Computed values

tetragonal Ga2PN (P-4m2, No. 115) by r2SCAN+D4 -> energy of mixing from GaP and GaN in the F-43m structure 253.1 meV/atom
cubic Ga4P3N (P-43m, No. 215) by SCAN (remark: doubtful: it includes the strain energy of another functional's geometry) -> energy of mixing from GaP and GaN in the F-43m structure 168.9 meV/atom
Ga4PN3 (P-43m) by PET-MAD-S 1.6 (machine-learned potential) -> energy of mixing from GaP and GaN in the F-43m structure 210.2 meV/atom